When Cu2 Lu1 Sc1 Si2 (P-3m1) (1/1 SL) is calculated with SevenNet-0 (machine-learned potential), the Debye temperature from elastic wave velocities is 299.1 K.

We ran SevenNet-0 (machine-learned potential) on Ni1 Si4 Ta2 Zr1 (Pm) and found that its Debye temperature from elastic wave velocities is 316.9 K.

We ran PET-OMat-S (machine-learned potential) on Nb2 Ni1 Pt1 (Pmm2) (1/1 SL) and found that its Debye temperature from elastic wave velocities is 319.5 K.

When B1 Pt2 (Pnnm) is calculated with MACE-MPA-0 (machine-learned potential), the Debye temperature from elastic wave velocities is 248.0 K.

When Ir6 Nb1 Ta1 (P-6m2) (1/1 SL) is calculated with PET-OMat-S (machine-learned potential), the Debye temperature from elastic wave velocities is 393.1 K.

We ran DFT-r2SCAN on As2 Mo1 Nb1 (Pc) (2/2 SL) and found that its Debye temperature from elastic wave velocities is 451.9 K.

When Al1 Ga1 Ta6 (Amm2) (1/1 SL) is calculated with PET-OMAD-S (machine-learned potential), the Debye temperature from elastic wave velocities is 286.7 K.

When Cu1 Ni1 O2 (Pmmm) (1/1 SL) is calculated with DFT-r2SCAN, the Debye temperature from elastic wave velocities is 394.2 K.

When Ti6SnGeN2 (C2/m) (2 + 2 superlattice) is calculated with DFT-PBEsol, the Debye temperature from elastic wave velocities is 512.7 K.

When Cd1 Hg1 Mg4 S2 Se1 Te3 (Cm) (1/1 SL) is calculated with PET-OMAD-S (machine-learned potential), the Debye temperature from elastic wave velocities is 187.2 K.

We ran SevenNet-0 (machine-learned potential) on N1 O1 Ti4 Zn2 (Amm2) (1/1 SL) and found that its Debye temperature from elastic wave velocities is 462.9 K.

We ran MACE-MPA-0 (machine-learned potential) on Co1 Ge3 Ni1 Pd1 Pt3 Si3 (Pm) (1/1 SL) and found that its Debye temperature from elastic wave velocities is 297.5 K.